Simulation summary

Crystal & Space group & Case & Theory & Remark & Isotropic component of the tin-119 hyperfine tensor [MHz] & Anisotropic ¹¹⁹Sn hyperfine coupling constant b (A∥ = a + 2b) [MHz] \\
\hline
rutile SnO2 & P42/mnm & Mn on Sn's site, charge -1, spin 2, about C2h symmetry, nucleus: Sn with 6 O at 2.04 to 2.08 Å, 3.69 Å from the atom with the most spin, mean of 4 alike & HSE06 & the isotropic part lacks core polarization & -24.9 & -1.03 \\